Simulation summary

With r²SCAN+rVV10, we obtain for an O vacancy near the interface of amorphous HfO2 on monolayer WSe2 (at a depth of 3.2 Å in amorphous HfO2 from interface 1, 3-fold coordinated by Hf) (remark: one site in one model; one charge is only metastable; the defect moves or rebonds away from this site; the same calculation in HSE06 missed its lab check) a thermodynamic charge transition level ε(+1/0) relative to the valence band maximum of monolayer WSe2 of 1.43 eV.
Calculations on a missing Se atom near the interface between an h-BN overlayer and monolayer WSe2 (1.6 Å from interface 1 in monolayer WSe2) with HSE06+D3(BJ) (remark: one site in one model; one charge is only metastable; includes a wider rearrangement of the stack; this method missed its lab check) yield a thermodynamic charge transition level ε(-1/-2) relative to the valence band maximum of monolayer WSe2 of 1.99 eV.
With r²SCAN+rVV10, we obtain for an O vacancy near the interface of amorphous Al2O3 on monolayer WSe2 (at a depth of 5.5 Å in amorphous Al2O3 from interface 2, 3-fold coordinated by Al) (remark: one site in one model; includes a wider rearrangement of the stack; an unsure charge correction; a lower structure may be missing; the same calculation in HSE06 missed its lab check) a thermodynamic charge transition level ε(+2/0) relative to the valence band maximum of monolayer WSe2 of 1.19 eV.